{"compound": "InN (indium nitride)", "space_group": "P6_3mc", "system": "WZ, [10-10] tension, other σij = 0", "method": "r2SCAN meta-GGA", "Young's modulus (at small strain) [GPa]": 158}
{"compound": "ZrSi2", "space_group": "Cmcm", "system": "C49 structure, axes c < a < b, in tension along [010], other stresses relaxed", "method": "r2SCAN meta-GGA", "Young's modulus (at small strain) [GPa]": 158}
{"compound": "WC (tungsten carbide)", "space_group": "P-6m2", "system": "WC-type phase, compressed in the [10-10] direction under uniaxial stress conditions", "method": "r2SCAN meta-GGA", "Young's modulus (at small strain) [GPa]": 642}